Simulation summary

crystal	system	functional	remark	⁸⁹Y Fermi contact coupling a_iso [MHz]	A_dip(⁸⁹Y) (A∥ = A_iso + 2A_dip) [MHz]
C-type yttrium sesquioxide	(H_i + F_O) complex, charge -1, spin 1/2, about C1 symmetry, nucleus: Y with 5 O at 2.20 to 2.34 Å and 1 F at 2.35 Å, with the most spin	HSE06	hardly checked against measurements for such a metal; the orbital term is left out, and may be large; the isotropic part lacks core polarization	-53.8	-2.63